First-principles data

| Crystal | System | Functional | Remark | Quadrupole coupling C_Q of ¹¹⁵In [MHz] |
|---|---|---|---|---|
| InGaZnO4 quenched into the amorphous state at 3 K ps⁻¹ | In atom (bonded to 5 O and 1 H; to 6 O without the defect; 1.92 Å from the defect) at an O vacancy holding one H (charge +1; as H on metal; the missing O was bonded to 3 In and 1 Zn; nearest metals Zn at 2.0 Å, In at 2.0 Å, In at 2.7 Å, In at 3.1 Å and Ga at 3.3 Å) | LAK on r2SCAN geometries | such values missed their lab check, which had only other elements; a learned potential made the glass | -188 |